{"compound": "NbRhTe5", "space_group": "Cmcm", "method": "r²SCAN+rVV10", "mean atomic volume [Å³ per atom]": 27}
{"compound": "Al3LaPd2", "space_group": "P6/mmm, no. 191", "method": "r²SCAN", "G [GPa]": 58, "E-modulus [GPa]": 149}
{"compound": "Mo3O8Zn2", "space_group": "P63mc, no. 186", "system": "Cu_Zn", "method": "the study of a defect (r²SCAN, against HSE06's band edges)", "defect formation enthalpy at mid-gap E_F under the growth conditions most favourable to the defect [eV]": 0.75}
{"compound": "Tl3YS3", "space_group": "P21/m", "method": "r²SCAN+rVV10", "magnetization M [μ_B/atom]": 0.0}
{"compound": "pyroxene CaGe2NiO6", "system": "(110)-oriented surface", "method": "r²SCAN+U", "γ_surf [J m⁻²]": 0.9}
{"compound": "HgZnS2", "space_group": "R3m", "method": "r²SCAN", "calculated minimum direct band gap [eV]": 0.79}
{"compound": "Ba2Hf6O16Th", "space_group": "R-3, no. 148", "method": "r²SCAN", "formation energy from the elements [eV per atom]": -3.7}
{"compound": "ordered Ga1.75Al0.25O3", "space_group": "P-1, no. 2", "method": "r²SCAN", "clamped-ion permittivity ε_∞ computed with the r2SCAN functional": 3.66}
{"compound": "Ca8Ti7GeO24", "space_group": "I4/m", "system": "(121) surface", "method": "r²SCAN", "γ_surf [J m⁻²]": 1.2}
{"compound": "Sr8BiAl11O24Se2", "space_group": "P-4", "method": "HSE06", "magnetization M [μ_B/atom]": 0.0}
{"compound": "CHf2N4", "space_group": "P-3m1, no. 164", "method": "HSE06", "calculated minimum direct band gap [eV]": 3.87, "calculated electronic band gap E_g with SOC included [eV]": 3.54}
{"compound": "AgSb", "space_group": "Pmma", "method": "r²SCAN+rVV10", "mean atomic volume [Å³ per atom]": 22}